DFT results

[DFT-r2SCAN] ordered In₀.₂Al₀.₈Sb [Cm, #8]: theoretical band gap = 1.37 eV